Computed values

1. NiPt2Y3, slab cut parallel to the (110) plane, about 12 Å thick ({110} on the underlying cubic axes), with Ir for the outermost Pt: HSE06 density of states within about 0.2 eV of the Fermi level 0.548 states/eV per atom
2. CoNi2Pt in #139: HSE06 density of states within about 0.2 eV of the Fermi level 0.457 states/eV per atom, spin polarisation near the Fermi level -57.49 %, largest spin moment on one atom 2.192 μB
3. Y3Cu4Zn2 in C2/m, (110) surface, 11.6 Å film: HSE06 density of states within about 0.2 eV of the Fermi level 0.588 states/eV per atom
4. Co2RhSc3(110) slab in #123, 8.8 Å film: HSE06 density of states within about 0.2 eV of the Fermi level 0.412 states/eV per atom, spin polarisation near the Fermi level -10.62 %, largest spin moment on one atom 1.714 μB
5. Ba2Ga6PdPt(11-20) slab in #166, 13.1 Å film: PBEsol (remark: doubtful: the cells may differ in a second way, such as a distortion that only some of them made, so their differences needn't come from the stated change) density of states within about 0.2 eV of the Fermi level 0.353 states/eV per atom
6. Si4TiV(001) slab in #12, 21.2 Å film: PBEsol density of states within about 0.2 eV of the Fermi level 0.427 states/eV per atom
7. AlB2-type ZrB2 in P6/mmm, (10-11) surface, 6.5 Å film: optB88-vdW density of states within about 0.2 eV of the Fermi level 0.331 states/eV per atom
8. Au5Cu, slab cut parallel to the (010) plane, about 8 Å thick ({11-20} on the underlying hexagonal axes): PBEsol density of states within about 0.2 eV of the Fermi level 0.334 states/eV per atom